Calculated properties

With DFT-r2SCAN, we obtain for As substituting for P in La8P3NS3 (R-3m) (1 in 6) a density of states within about 0.4 eV of the Fermi level of 0.605 states/eV per atom.